Computed values

* Co2FePaO6 (space group R3): r²SCAN+U effective mass of conduction electrons within the a–b plane 12 m_0, electron mass parallel to the c-axis 11 m_0
* TiO (space group Pm): r²SCAN+U mean net atomic charge of Ti from Bader analysis 1.41 e, mean net atomic charge of O from Bader analysis -1.41 e
* CaAl2Si3O10·3H2O (space group Cc): r²SCAN mean net atomic charge of Ca from Bader analysis 1.69 e, mean net atomic charge of Al from Bader analysis 2.58 e, mean net atomic charge of H from Bader analysis 0.63 e, mean net atomic charge of Si from Bader analysis 3.34 e, mean net atomic charge of O from Bader analysis -1.59 e
* Na2(IO3)(OH) (space group Pmn21): r²SCAN H–O nearest-neighbor distance 0.97 angstrom, I–O nearest-neighbor distance 1.82 angstrom, Na–O nearest-neighbor distance 2.34 angstrom
* AlCs2Cl5 (space group P2_1/c, monoclinic): r²SCAN+rVV10 Cs 5p PDOS per atom integrated over occupied states 6.0, centre of gravity of the occupied Cs 5p states with respect to the top of the valence band -6.42 eV, Al 3p PDOS per atom integrated over occupied states 1.5, Cl 3p PDOS per atom integrated over occupied states 5.6, centre of gravity of the occupied Cl 3p states with respect to the top of the valence band -2.01 eV
* InZn3Ag3 (space group P6_3/m, hexagonal): r²SCAN Ag 4d PDOS per atom integrated over occupied states 9.8, centre of gravity of the occupied Ag 4d states with respect to the Fermi energy -5.38 eV, Zn 3d PDOS per atom integrated over occupied states 10, centre of gravity of the occupied Zn 3d states with respect to the Fermi energy -7.79 eV, In 5s PDOS per atom integrated over occupied states 1.5, centre of gravity of the occupied In 5s states with respect to the Fermi energy -6.18 eV
* MgNb2C (space group P63/mmc): r²SCAN ⟨ε2^inter⟩ (800–2500 nm) 41
* URb2S2Cl4 (space group C2/m, monoclinic): r²SCAN+rVV10 unsigned quadrupole coupling constant (QCC) of Cl 9.83 MHz, position of the highest-frequency peak in the chlorine NQR spectrum 5.61 MHz
* Pd2Co2Hf3As4 (space group Pm, monoclinic): r²SCAN density of states at the Fermi level with spin-orbit coupling 0.43 per eV per atom
* Ta2InF11 (space group Ibam, orthorhombic): r²SCAN shifted to the HSE06 gap direct absorption onset at α = 1 μm⁻¹ 4.12 eV, calculated absorption edge offset above Eg 0.09 eV, direct absorption onset at α = 10 μm⁻¹ 4.32 eV, 589 nm absorption coefficient due to k-conserving transitions 0.00 per μm, ideal PCE at 0.5 μm absorber thickness (direct transitions only) 0.0 %
* CrMo4Ti (space group C2/m, monoclinic): r²SCAN bulk modulus 206 GPa
* C16H13BrO (space group P-1): r²SCAN+rVV10 Vzz(O) -17.2 ×10²¹ V/m², quadrupole asymmetry parameter for oxygen 0.14, unsigned quadrupole coupling constant (QCC) of O 10.7 MHz, position of the highest-frequency peak in the oxygen NQR spectrum 3.19 MHz, Vzz(Br) 72.3 ×10²¹ V/m², quadrupole asymmetry parameter for bromine 0.12
* AuLu2 (space group Pnma, orthorhombic): r²SCAN ε″ (interband, 3 eV) 8.6, ε″ (interband, 5 eV) 6.1
* AlGa7Sb8 (space group F-43m, cubic): HSE bandgap calculated with spin–orbit coupling (SOC) 0.69 eV
* UAg3Ca2Se6 (space group C2/m, monoclinic): HSE calculated smallest valence-to-conduction band separation at the same k-point 1.61 eV
* FrAcMnSe3 (space group Cmcm): r²SCAN + SOC magnetocrystalline anisotropy coefficient 0.097 MJ/m³, MAE 0.13 meV per magnetic atom